SnBiSe (space group P3m1); rVV10; B0: 34 GPa
(001)-oriented Rb2Te5 surface (space group No. 12), slab thickness = 15.3 Å; PBEsol; EA: 3.0 eV